DFT results

| Compound | Functional | Distance to the nearest Os atom (at the step's foot) [Å] | Bader charge (at the step's foot) [e] | Magnitude of its Hirshfeld spin moment (at the step's foot) [μB] |
|---|---|---|---|---|
| a single Ta adatom at a B step (with a triangular microfacet) of Os(0001) | r2SCAN+rVV10 | 2.47 | 1.10 | 0.00 |